First-principles data

Formula	Case	Method	Remark	Result
amorphous In-Ga-Zn oxide (In:Ga:Zn = 2:3:1)	O atom (bonded to 2 Ga and 2 Zn; 3.75 Å from the defect) at interstitial H (charge +1; as a hydroxyl; nearest metals Zn at 2.3 Å, Ga at 2.6 Å, In at 2.6 Å, In at 2.7 Å and Ga at 2.9 Å)	r2SCAN	such values missed their lab check; a learned potential made the glass	quadrupole coupling C_Q of ¹⁷O -2.79 MHz; field-gradient asymmetry η 0.50
amorphous indium gallium oxide with an atomic In:Ga ratio of 1:5	O atom (bonded to 1 In and 2 Ga; 2.88 Å from the defect) at an O vacancy holding one H (charge +1; as H on metal; the missing O was bonded to 3 Ga; nearest metals Ga at 1.9 Å, Ga at 2.1 Å, Ga at 2.4 Å, Ga at 3.4 Å and Ga at 3.6 Å)	HSE06 on r2SCAN geometries	such values missed their lab check; a learned potential made the glass; includes a lasting rearrangement of the glass	quadrupole coupling C_Q of ¹⁷O 6.53 MHz